r2SCAN run on Al_Ni substitution at the Σ3 (112)[1-10] STGB in CsCl-type NiAl, areal solute density 4.98 atoms/nm² (remark: the solute changed the boundary's structure) finished: shortest Al-Ni distance = 2.42 Å, shortest Al-Al distance = 2.52 Å, expansion normal to the boundary, relative to the clean one = 0.22 Å